DFT-r2SCAN predicts that LaMgGa3 (space group I-4m2) has a volume of 21.2 Å³/atom.
r2SCAN+rVV10 gives C₁₁H₆Li₂N₆O (space group Ima2, orthorhombic) an electrons per atom (filled shells, H 1s) of 0.6 and a band centre from the valence band top (filled shells, H 1s) of -5.24 eV.
r2SCAN+U+rVV10 predicts that CuAmBr₆ (space group C2/m, monoclinic) has a volume of 30.1 Å³/atom.
DFT-r2SCAN predicts that TiTaInC (space group P3̄m1, trigonal) has a nearest neighbours (Ti–C) of 2.12 Å, a nearest neighbours (Ta–C) of 2.18 Å and a nearest neighbours (Ti–In) of 3.00 Å.
DFT-r2SCAN gives PbHgTc₂O₈ (space group R3̄m, rhombohedral) a mean Bader charge (Pb) of 1.60 e, a mean Bader charge (Hg) of 0.14 e, a mean Bader charge (Tc) of 2.57 e and a mean Bader charge (O) of -0.86 e.
r2SCAN+rVV10 gives Tl₃U₂TiSe₆ (space group C2/m, monoclinic) a nearest neighbours (Ti–Se) of 2.71 Å, a nearest neighbours (U–Se) of 2.89 Å and a nearest neighbours (Tl–Se) of 3.25 Å.
r2SCAN+rVV10 predicts that LiPaTiSe4 (space group Imma) has a mean Bader charge (Li) of 0.89 e, a mean Bader charge (Pa) of 2.12 e, a mean Bader charge (Ti) of 1.54 e and a mean Bader charge (Se) of -1.14 e.
DFT-r2SCAN gives AsTeO₅ (space group C2/c, monoclinic) an electrons per atom (filled shells, Te 5p) of 1.4, a band centre from the Fermi level (filled shells, Te 5p) of -7.58 eV, an electrons per atom (filled shells, O 2p) of 4.8 and a band centre from the Fermi level (filled shells, O 2p) of -4.36 eV.